Calculated properties

## IOF3 (P212121), Sn substituting for I, 12.5% Sn
r²SCAN+D3(BJ) results
total magnetization of the cell: 1 μ_B
largest local magnetic moment (spin contribution): 0.204 μ_B

## tetragonal RbLaSiC4N8 (I-4, tetragonal), neutral C vacancy, 30-atom supercell
PBEsol results
total magnetization of the cell: 2 μ_B
largest local magnetic moment (spin contribution): 0.597 μ_B